1. bare W(110) slab, reaction HfCp(NMe2)3 → C11H22HfN3* + H* (by C-H scission; HfCp(NMe2)3 = (cyclopentadienyl)tris(dimethylamido)hafnium) at a full inhibitor layer of octylphosphonic acid (bound by OctPO3H2 → PC8H18O3* + ½ H2; 5.4 per nm²), less one molecule per cell,, in-plane cell area 1.48 nm², pressure of the gas 10 Pa: transition-state theory on r2SCAN+rVV10 (remark: not checked against measurements; a surface atom is drawn up, over an unknown barrier; from a constrained structure, not a true saddle; the reference layer relaxed to a lower form; with estimated vibrations) log10(A / s⁻¹) for the reaction from the adsorbed state at 250 °C 8.2, log k (base 10, k in s⁻¹) for the surface reaction from the adsorbed state at 250 °C -73.0
2. methylated amorphous SiO2 as a model for SiOCH, with 2.8 Si–CH3 nm⁻² and 1.4 OH nm⁻², reaction O-H* + Ru(cymene)(chd) → O-Ru(chd)(cymene·H)* (Ru(cymene)(chd) = (1,3-cyclohexadiene)(p-cymene)ruthenium) at a full inhibitor layer of acetic acid (bound by AcOH + OH* → C2H3O2* + H2O; 0.7 per nm²), in-plane cell area 1.45 nm², pressure of the gas 10 Pa: transition-state theory on r2SCAN+rVV10 (remark: not checked against measurements; an unconfirmed saddle; one patch of a glass that a learned potential made; the slab may have a lower form; with estimated vibrations) log10(A / s⁻¹) for the reaction from the adsorbed state at 250 °C 11.9, log k (base 10, k in s⁻¹) for the surface reaction from the adsorbed state at 250 °C -8.1
3. amorphous Al2O3 surface with an OH density of 7.2 nm⁻², reaction InMe3 → InMe2* + Me* (InMe3 = trimethylindium), in-plane cell area 1.11 nm², pressure of the gas 10 Pa: transition-state theory on r2SCAN+rVV10 (remark: this method missed its lab check on sticking probabilities; includes a surface proton's move; one patch of a glass that a learned potential made; the slab has a lower form; with estimated vibrations) log10(A / s⁻¹) for the reaction from the adsorbed state at 250 °C 12.0, log k (base 10, k in s⁻¹) for the surface reaction from the adsorbed state at 250 °C 8.7
4. amorphous Si3N4 with surface densities of 4.3 NH2 and 4.3 NH per nm², reaction N-H* + ZrCp(NMe2)3 → N-Zr(NMe2)3* + CpH (ZrCp(NMe2)3 = (cyclopentadienyl)tris(dimethylamido)zirconium), in-plane cell area 1.16 nm², pressure of the gas 10 Pa: transition-state theory on r2SCAN+rVV10 (remark: this method missed its lab check on sticking probabilities; its edge-sharing tetrahedra may be unusually reactive; one patch of a glass that a learned potential made; the slab has a lower form; with estimated vibrations) log10(A / s⁻¹) for the reaction from the adsorbed state at 250 °C 10.9, log k (base 10, k in s⁻¹) for the surface reaction from the adsorbed state at 250 °C -2.1
5. bare Ru(0001) slab, reaction [C2H3N3]* + Ru(tmm)(CO)3 → [C2H3N3]Ru(tmm)(CO)2* + CO (Ru(tmm)(CO)3 = tricarbonyl(trimethylenemethane)ruthenium) at a full inhibitor layer of 1,2,4-triazole (bound by triazole → C2H3N3*; 3.8 per nm²), less one molecule per cell,, in-plane cell area 1.57 nm², pressure of the gas 10 Pa: transition-state theory on r2SCAN+rVV10 (remark: not checked against measurements; from a constrained structure, not a true saddle; the rate leaves out the wait in a deeper state, so may be far too fast; the top may be a constrained point on the way into the layer; with estimated vibrations) log10(A / s⁻¹) for the reaction from the adsorbed state at 250 °C 12.8, log k (base 10, k in s⁻¹) for the surface reaction from the adsorbed state at 250 °C 12.1
6. TiN(111), with a full layer of O in the places of the next N, and H on one O in three, reaction O-H* + Ru(tmm)(CO)3 → O-Ru(CO)3(tmm·H)* (Ru(tmm)(CO)3 = tricarbonyl(trimethylenemethane)ruthenium) at a full inhibitor layer of trimethoxy(propyl)silane (bound by Si(nPr)(OMe)3 + H* → SiC5H13O2* + CH4O; 1.8 per nm²), 1.62 nm² cell, gas at 10 Pa: transition-state theory on r2SCAN+rVV10 (remark: not checked against measurements; from a constrained structure, not a true saddle; with estimated vibrations) log10(A / s⁻¹) for the reaction from the adsorbed state at 250 °C 13.3, log k (base 10, k in s⁻¹) for the surface reaction from the adsorbed state at 250 °C -2.9
7. bare Cu(111) slab, reaction [C4H9S]* + AlMe3 → Me* + [C4H9S]AlMe2 (AlMe3 = trimethylaluminium) at a full inhibitor layer of butanethiol (bound by BuSH → C4H9S* + ½ H2; 6.1 per nm²), less one molecule per cell,, in-plane cell area 1.48 nm², pressure of the gas 10 Pa: transition-state theory on r2SCAN+rVV10 (remark: not checked against measurements; with estimated vibrations) log10(A / s⁻¹) for the reaction from the adsorbed state at 250 °C 13.1, log k (base 10, k in s⁻¹) for the surface reaction from the adsorbed state at 250 °C 0.8